1. Ta3Pd [Pm-3n], Au substituting for Pd, 1 in 8: HSE06 density of states within about 0.4 eV of the Fermi level 0.814 states/eV per atom
2. CaSnS2 [P4/mmm]: r2SCAN elastic constant C44 20.88 GPa, Poisson's ratio (Hill average) 0.262, longitudinal speed of sound in a polycrystal 5.224 km/s, transverse speed of sound in a polycrystal 2.966 km/s, elastic Debye temperature 340.7 K
3. RbBeF3 [P212121, no. 19], (001)-oriented surface, film 6.3 angstroms in thickness: LDA electron affinity 1.13 eV
4. InRhF6 [R-3, no. 148]: B1WC calculated widest gap near the Fermi level 3.512 eV, calculated gap between filled and empty levels 3.512 eV
5. Mg2Al2Se3Te2 [P-3m1], sheet, 2 layers: HSE06+D3 cleavage energy 0.18 J/m²
6. IrCo4Al5 [Cmmm, no. 65]: LDA density of states within about 0.4 eV of the Fermi level 0.461 states/eV per atom
7. GeP, atomically thin sheet: HSE06 calculated widest gap near the Fermi level 1.999 eV, calculated gap between filled and empty levels 1.999 eV
8. MgPtIn [I4mm], (100) surface, 8.7 Å film: BEEF-vdW density of states within about 0.2 eV of the Fermi level 0.364 states/eV per atom